Simulation summary

## Mg4Ag2In5 (P2/m)
r2SCAN results
C_abs/V of a small sphere in water (400–700 nm): 7.3 μm²/μm³
C_abs/V of a small sphere in water (700–1350 nm): 1.3 μm²/μm³